First-principles data

Calculations on an N dangling bond (backed by two Si) near the interface of Si3N4 on the polar faces of Al0.25Ga0.75N (2.4 Å into the amorphous Si3N4 from interface 2, the N face, (000-1), of Al0.25Ga0.75N against Si3N4, total charge 0, reaction: N-H + H′2 → N-H′ + HH′) with DFT-r2SCAN (remark: one path at one site in one model; an end point may not be fully relaxed; the path dips below its end; not checked against measurements) yield a reaction energy (final less initial state) of 0.00 eV.
With DFT-r2SCAN, we obtain for Pd replacing Ga in CuAu-I ordered In0.5Ga0.5As (P-4m2) (spin magnetic moments of 1 and 0 μB in charge states 0 and -1, respectively) (remark: one charge would lose its carrier to a band; this method missed its lab check) a transition level above valence band (0/-1) of 0.31 eV and a transition level below conduction band (0/-1) of -0.01 eV.
Calculations on Ni on Ti's site in anatase TiO2 (I41/amd) (charge +2, spin 1, about C2 symmetry, nucleus: Ti with 6 O at 1.81 to 2.16 Å, 2.16 Å from the atom with the most spin, mean of 2 alike) with DFT-HSE06 (remark: a lower, rearranged state exists) yield a net spin on the atom (in its Voronoi cell) of -0.016 electrons, a net s spin on the atom (in its PAW sphere) of -0.001 electrons, a net p spin on the atom (in its PAW sphere) of -0.002 electrons and a net d spin on the atom (in its PAW sphere) of -0.015 electrons.
Calculations on the reaction Si-O + NH3 → Si-NH2 + H-O of one molecule with one Si-O bond in glassy Y2Si2O7 (attack at Si with 4 O nearest neighbors, breaking a typical 1.64 Å bond to O, which has 2 Si and 1 Y neighbors and bond angles of 101° and 121° with that bond) with PBE0-D3(BJ) on r²SCAN+rVV10 geometries (remark: a learned potential made the glass) yield a computed gap of the cell at Γ (before the molecule comes) of 6.71 eV, a computed gap of the cell at Γ (with the molecule beside it, before it reacts) of 6.72 eV and a computed gap of the cell at Γ (in the product) of 6.57 eV.
With HSE06 + one-dimensional multiphonon theory, we obtain for Si replacing Hf in o-HfO2 (Pca21) (spin state with total moment 0 μB for defect charge 0 and 1 μB for defect charge -1, metastable form of the defect at charge 0) (remark: from an extrapolated curve; such values missed their lab check badly, and real capture can be far faster) a direct multiphonon capture cross-section at 300 K (electron capture at charge 0) of 1.9e-15 cm², a direct multiphonon capture cross-section at 150 K (electron capture at charge 0) of 1.3e-15 cm², a direct multiphonon capture cross-section at 450 K (electron capture at charge 0) of 2.4e-15 cm², a direct multiphonon capture coefficient at 300 K (electron capture at charge 0) of 1.6e-08 cm³/s and an activation energy of the capture cross-section near 300 K (electron capture at charge 0) of 0.02 eV.
Calculations on the reaction NH3 → NH2* + H* (dissociative adsorption) on bare GaN(10-10) surface (periodic surface cell, 0.99 nm²) with RPBE//r²SCAN+rVV10 (remark: not checked against measurements) yield an adsorption energy before reaction (negative if bound) of -1.02 eV, a reaction energy (from the separated reactants to the product) of -1.08 eV and a reaction energy (from the separated reactants to the product, at the best site found) of -1.52 eV.
Calculations on an O atom (bonded to 3 In and 1 Zn; 3.03 Å from the defect) at interstitial H (charge -1; as a hydroxyl; nearest metals Zn at 2.6 Å, Zn at 2.7 Å, In at 2.7 Å, Ga at 3.0 Å and Zn at 3.2 Å) in amorphous indium gallium zinc oxide with an atomic ratio of In:Ga:Zn = 2:1:2 with LAK on r²SCAN geometries (remark: such values missed their lab check; a learned potential made the glass; it may ionize in a larger cell; metals trap two of the electrons, and in HSE06 such forms are almost never as stable as charge +1; includes a lasting rearrangement of the glass) yield a quadrupole coupling C_Q of ¹⁷O of 4.01 MHz.
With r²SCAN+rVV10, we obtain for a lone Ru adatom at a square-microfaceted A step on Pd(111) (remark: this method missed its lab check on barriers; the adatom is metastable, as it's lower once it enters or rearranges the surface; the slab's magnetism may be an artefact) a hopping barrier on the upper terrace of 0.083 eV, a hopping barrier along the step's foot of 0.576 eV, a barrier for descending the step by a hop, from its upper edge of 0.741 eV, a Ehrlich-Schwoebel barrier by a hop (descent saddle less terrace saddle) of 0.802 eV, a barrier for descending the step by exchange, from its upper edge of 0.010 eV and a Ehrlich-Schwoebel barrier by exchange (descent saddle less terrace saddle) of 0.071 eV.
Calculations on the aqueous cleavage of the Si-O bond of SiF3-OSiH3 (a cluster model of SiO2) by water (6 further explicit waters, in pure water, associative path) with ωB97M-V/C-PCM//B3LYP-D4 (remark: this method missed its lab check) yield a Gibbs energy of the reactant complex relative to the separated reactants (25 °C) of 25.3 kJ/mol, a Gibbs energy of the first intermediate relative to the separated reactants (adduct, 25 °C) of 9.3 kJ/mol, a Gibbs energy of the second transition state relative to the separated reactants (H transfer, 25 °C) of 16.5 kJ/mol, a Gibbs energy of the second intermediate relative to the separated reactants (adduct, 25 °C) of 12.9 kJ/mol and a Gibbs energy of the product complex relative to the separated reactants (25 °C) of 24.9 kJ/mol.
Calculations on the band of the Hf-O stretch of OH bonded to Hf (mixed with the motion of the slab's own bonds; the highest in wavenumber of 3 such; one mode per cell) at the reacting site before the step Hf-O-H* + ZnEt2 → Hf-O-ZnEt* + C2H6 (earlier: HfCl4 binds at O-H and loses Cl as HCl, then H2O replaces the grafted group's Cl with OH, releasing HCl (three times)) on (101) surface of α-cristobalite SiO2 with 4.9 Q³ silanols/nm² (supercell cross-section 1.6 nm²) with DFT-PBEsol yield a mean length of the stretching bonds of 1.915 Å.
With RPBE//rev-vdW-DF2, we obtain for the reaction CoCp(CO)2* → Co(cyclo[CCHCHCHCH])(CO)2* + H* on Co/Si-terminated CoSi2(110) (remark: this method puts whole depositions too far uphill) a reaction energy (each species adsorbed separately) of -0.35 eV.
Calculations on a Zn atom (bonded to 4 O; 3.85 Å from the defect) at an O vacancy holding one H (charge +1; as H on metal; the missing O was bonded to 2 In and 1 Ga; nearest metals Ga at 1.9 Å, In at 2.3 Å, In at 2.3 Å, Zn at 3.0 Å and In at 3.7 Å) in amorphous indium gallium zinc oxide with an atomic ratio of In:Ga:Zn = 1:2:1 with DFT-r2SCAN (remark: such values missed their lab check; a learned potential made the glass) yield a quadrupole coupling C_Q of ⁶⁷Zn of 18.0 MHz and a field-gradient asymmetry η of 0.77.
With DFT-r2SCAN, we obtain for interstitially incorporated Ge in amorphous Ir45Ta55 (seeded in the largest open-volume sites and relaxed, site-averaged) (remark: a learned potential made the glass) a Bader charge of Ge (at rest) of -0.32 e, a Bader volume of Ge (at rest) of 15.0 Å³, a magnetic moment of Ge (at rest) of 0 μB and a distance from Ge to its nearest atom (at rest) of 2.45 Å.
With DFT-r2SCAN, we obtain for P replacing Si neighboring Ti replacing Si in β-Si3N4 (defect charge of +1) (remark: such values missed their lab check) an initial-state Si 2p binding-energy shift from the perfect crystal (one atom 4.0 Å from the defect's centre) of 0.66 eV, an initial-state Si 2p binding-energy shift from the perfect crystal (one atom 4.4 Å from the defect's centre) of 0.57 eV and an initial-state Si 2p binding-energy shift from the perfect crystal (one atom 4.5 Å from the defect's centre) of 0.20 eV.
Calculations on the aqueous cleavage of the Si-N bond of SiF3-N(SiH3)2 (a cluster model of silicon nitride) by HF2⁻ (6 further explicit waters, etchant at 1 mol/L, associative path) with ωB97M-V/SMD//B3LYP-D4 (remark: this method missed its lab check) yield an electronic energy of the reactant complex relative to the separated reactants of -20.2 kJ/mol, an electronic energy of the first intermediate relative to the separated reactants (adduct) of -80.7 kJ/mol, an electronic energy of the second transition state relative to the separated reactants (Si-F forms and H transfer) of -49.6 kJ/mol, an electronic energy of the second intermediate relative to the separated reactants (adduct) of -99.5 kJ/mol, an electronic energy of the third transition state relative to the separated reactants (2 H transfers) of -71.3 kJ/mol and an electronic energy of the third intermediate relative to the separated reactants (adduct) of -136.3 kJ/mol.
With transition-state theory on HSE06-D3(BJ)//r²SCAN+rVV10 with a CCSD(T) cluster correction, we obtain for the etch step (*Si)3Si(OH) + HF(g) + H2O(g) → (*Si)2SiF(OH) + *SiH + H2O(g) (HF breaking the Si-Si back bond, with H2O as the proton's relay) on Si(111), with one OH on each top Si atom (1.15 nm² cell) (remark: r2SCAN+rVV10 missed its lab check on barriers; a higher saddle may lie on the way) a log10 of the rate constant of crossing the barrier in s⁻¹ (from the adsorbed state, 25 °C) of -23.7, a log10 of the rate constant of crossing the barrier in s⁻¹ (from the adsorbed state, 250 °C) of -8.0 and a log10 of the rate constant of crossing the barrier in s⁻¹ (from the adsorbed state, 600 °C) of 0.4.
Calculations on lanthanum in place of an tungsten atom in amorphous W36Si14N50 (site-averaged) with PBEsol on r²SCAN geometries (remark: not checked against measurements; a learned potential made the glass; only 1 site gave a value; sites were chosen for an easy hop of the host's atom) yield a binding energy to a neighbouring W vacancy (positive if they attract) of 1.65 eV and a barrier to hop into a neighbouring W vacancy of 0.78 eV.
Calculations on Hf0.5Zr0.5O2 in the tetragonal P42/nmc structure with Tb replacing 18.8% of the cations, charge-balanced by vacancies on 4.69% of the O sites (fully relaxed Hf13Zr13Tb6O61 supercell, one special quasi-random structure) with r²SCAN+rVV10 (remark: this method missed its lab check; the polar phase is strongly distorted; a more distorted form of the stress-free polar phase is lower; the tetragonal cell is distorted, and is tetragonal only on average; nearer to cubic than to tetragonal) yield an energy relative to the polar Pca21 phase of -79.3 meV per formula unit.
With r²SCAN+rVV10, we obtain for fluorinated MgO(111), with 13.1 bridging F per nm², after adsorbing 8.7 HF per nm² (0.92 nm² cell) (remark: a rebuilt layer, which a real surface needn't reach) a highest occupied level of the slab's upper half (relative to vacuum) of -6.76 eV and a lowest unoccupied level of the slab's upper half (relative to vacuum) of -1.31 eV.
With B2GP-PLYP-D3(BJ)//ωB97X-D3(BJ), we obtain for the gas-phase dissociative electron attachment e⁻ + PMe2(NiPr2) → PMe2⁻ + NiPr2 (remark: not checked against measurements) a thermochemical threshold energy at 0 K of 2.38 eV.
Calculations on Ca replacing Al neighboring O replacing N in w-AlN (charge +1, spin 1/2, about C1 symmetry, nucleus: N with 4 Al at 1.85 to 1.91 Å, 2.81 Å from the atom with the most spin) with PBEsol on HSE06 geometries yield an isotropic ¹⁴N hyperfine coupling a of 1.62 MHz, an axial ¹⁴N hyperfine coupling b (A∥ = a + 2b) of 3.42 MHz, a quadrupole coupling eQVzz/h of ¹⁴N of -0.11 MHz and a net spin on the atom (in its Voronoi cell) of 0.064 electrons.
With r²SCAN ΔSCF on r²SCAN+rVV10 geometries, we obtain for an N atom (bonded to 2 C and Ta, and to W of the surface; one of 3 alike) of intact adsorbed Ta(NMe2)5 on bare W(110) (coverage 0.88 per nm²) (remark: not checked against measurements; partly dissociated, with a bond stretched by over 18%; at best metastable, as a reacted form is lower) a core-level N 1s binding-energy shift (relative to N bonded to 2 C and Ta in gaseous Ta(NMe2)5, a mean over 5 such atoms, after adding the adsorbate-free surface's work function) of 0.57 eV, an initial-state part of the N 1s shift (relative to N bonded to 2 C and Ta in gaseous Ta(NMe2)5, a mean over 5 such atoms, after adding the adsorbate-free surface's work function) of 2.67 eV and a final-state (screening) part of the N 1s shift (relative to N bonded to 2 C and Ta in gaseous Ta(NMe2)5, a mean over 5 such atoms, after adding the adsorbate-free surface's work function) of -2.10 eV.
Calculations on a C atom (in C3H7Si; bonded to 2 H and Si, and to 3 Ti of the surface; one of 2 alike) of reacted SiMe3Cl (split into C3H7Si (on Ti), 2 × H (on Ti) and Cl (on Ti)) on clean Ti(0001) surface (surface concentration Γ = 0.84 nm⁻²) with r²SCAN on r²SCAN+rVV10 geometries (remark: other products may be lower) yield a Bader charge of C (ground state) of -1.37 e, a Bader charge of C (with the core hole, counting its charge) of -1.68 e, an adsorbate's gain of Bader electrons with the core hole (which overstates the charge transfer) of 0.73 and a range of the initial-state C 1s shifts over the like atoms (highest less lowest) of 0.06 eV.
With DFT-HSE06, we obtain for N replacing C neighboring H at an interstitial site in 4H-SiC (P63mc) (minimum-energy configuration at every charge state) (remark: the pair may not be bound; not checked against measurements) a lowest principal value of the elastic dipole (positive if it expands the crystal) (charge +2, Fermi level at the valence band top) of -5.8 eV, a middle principal value of the elastic dipole (positive if it expands the crystal) (charge +2, Fermi level at the valence band top) of -0.9 eV and a highest principal value of the elastic dipole (positive if it expands the crystal) (charge +2, Fermi level at the valence band top) of 5.6 eV.